Within r2SCAN, tetragonal Sr2Pd4Ge3P (P-4m2) is found to have a lightness (L*) of 82, an a* (CIELAB colour) of -2, a b* coordinate in CIELAB colour space of 20 and a CIELAB chroma of 20.

tetragonal Tl2CuMnCl6 (I4/m) was studied in r²SCAN+U, where its modulus of elasticity in shear equals 13.1 GPa, its Young's modulus (Y) equals 34.4 GPa, its Poisson coefficient equals 0.31, its ρ_calc equals 5.04 g/cm³, its modulus of hydrostatic compression equals 29.6 GPa and its A^U equals 0.85.

Within r2SCAN, monoclinic VCoPt3 (C2/c) is found to have a magnetic moment of 0.0 μ_B/atom.

rhombohedral CuNi6S8 (R-3) was studied in r2SCAN, where its net magnetization equals 0.12 T and its degree of spin polarisation at the Fermi energy equals 32 %.

cubic Sc6Cu7Zn16 (Fm-3m) was studied in r2SCAN (remark: metallic, and in good metals electrons carry most of the heat), where its Pugh ratio (K/G) equals 1.82, its longitudinal sound velocity equals 5.26 km/s, its shear-wave speed cs equals 2.96 km/s, its Debye velocity equals 3.29 km/s, its TD equals 398 K and its theoretical minimum κL equals 1.0 W/(m K).

Within r2SCAN, Ca2Al (Pnma) is found to have a lightness (L*) of 82, an a* (CIELAB colour) of -4, a b* coordinate in CIELAB colour space of 1 and a CIELAB chroma of 4.

Within r²SCAN+rVV10, monoclinic TlSn2Br6 (C2/m) is found to have a Re(ε) at 633 nm of 3.1 and an imaginary relative permittivity (2nk) at 633 nm of 0.52.

Within r2SCAN, monoclinic Pd8Ge2Bi (C2/m) is found to have a C46 of 5.6 GPa.

monoclinic PdAu2Sn6 (C2/m) was studied in r2SCAN, where its imaginary part of the interband dielectric function at 3 eV equals 11 and its imaginary part of the interband dielectric function at 5 eV equals 4.8.

tetragonal BaAgCu2F8 (I-4) was studied in HSE06, where its largest magnitude of the magnetisation integrated over one Cu-centred atomic sphere equals 0.77 μ_B and its largest magnitude of the magnetisation integrated over one Ag-centred atomic sphere equals 0.15 μ_B.

Within r²SCAN+U+rVV10, Rb2NiI5 (I4mm) is found to have an intraband plasma frequency of 0.44 eV, a vF,rms of 2.17 ×10⁵ m/s, a λ × ρ0 of 625 ×10⁻¹⁶ Ω m², a lowest free-carrier plasma energy of 0.21 eV, a largest intraband plasma frequency of 0.52 eV and a best-axis ρλ of 466 ×10⁻¹⁶ Ω m².

Within r2SCAN, orthorhombic Ag2Zn4Al5 (Pbam) is found to have an avg. Bader vol. (Ag) of 22.1 Å³, an avg. Bader vol. (Zn) of 16.5 Å³ and an avg. Bader vol. (Al) of 13.4 Å³.

Within r2SCAN, tetragonal BaAuIn2Ga (I4mm) is found to have a reflectivity at 450 nm of 56 %, a reflectivity at 550 nm of 57 %, a reflectivity at 633 nm of 61 % and a reflectivity at 650 nm of 61 %.

Within r2SCAN, orthorhombic Ag3Zn13 (Amm2) is found to have a resistivity–mean free path product along the worst axis of 9.75 ×10⁻¹⁶ Ω m².

hexagonal La3Mg3IrPd2 (P-62m) was studied in r2SCAN, where its modulus of elasticity in shear equals 21.2 GPa, its Young's modulus (Y) equals 57.6 GPa, its Poisson coefficient equals 0.36, its ρ_calc equals 6.98 g/cm³, its modulus of hydrostatic compression equals 66.8 GPa and its A^U equals 0.52.

orthorhombic CsAmMo2O8 (Pccm) was studied in r²SCAN shifted to the HSE06 gap, where its direct absorption edge (α = 1 μm⁻¹) equals 3.40 eV, its calculated offset of the absorption onset above the band gap equals 0.05 eV, its direct absorption edge (α = 10 μm⁻¹) equals 5.00 eV, its absorption coefficient at 589 nm from direct transitions equals 0.00 per μm and its η_max of an ideal 0.5 μm thick solar cell (direct transitions only) equals 1.0 %.

Sc6TeSe2S3 (C2/m) was studied in r2SCAN, where its unscreened free-carrier plasma energy ħω_p equals 3.05 eV, its minimum principal-axis bare plasma energy ħω_p,min equals 1.77 eV, its lowest plasmon excitation energy equals 18.71 eV, its plasmonic figure of merit −ε′/ε″ at 633 nm equals 0.42, its solar energy absorption of an opaque layer equals 48 % and its fraction of daylight transmitted by a 10-nm-thick film equals 53 %.

monoclinic Cs2Rb3ReO6 (C2/m) was studied in r2SCAN, where its magnitude of the Re quadrupole coupling constant equals 108 MHz and its highest Re NQR frequency equals 31.2 MHz.

Within r2SCAN, AcPdPt2Ga2 (P-3m1) is found to have a N(EF) of 0.35 per eV per atom.

Within r²SCAN+rVV10, triclinic C30H22Co2N4O10 (P-1) is found to have an effective electron mass along a direction 7° from [010] of 15 m_0.

Within r²SCAN+rVV10 shifted to the HSE06 gap, monoclinic MnTiSe3 (P2_1/m) is found to have a calculated offset of the absorption onset above the band gap of 0.20 eV, a direct absorption edge (α = 10 μm⁻¹) of 1.67 eV, an absorption coefficient at 589 nm from direct transitions of 31 per μm and a η_max of an ideal 0.5 μm thick solar cell (direct transitions only) of 27.0 %.

Er2Ni3Si5 (Ibam) was studied in r2SCAN, where its C11 equals 243 GPa, its C12 equals 118 GPa, its C13 equals 99.8 GPa, its C22 equals 243 GPa, its C23 equals 93.2 GPa and its C33 equals 231 GPa.

Pd8AlSb2 (C2/m) was studied in r2SCAN, where its magnitude of the Sb quadrupole coupling constant equals 79.7 MHz and its highest Sb NQR frequency equals 23.8 MHz.

Within HSE06, monoclinic BaTaH7 (P2_1) is found to have a calculated electronic band gap of 2.0 eV.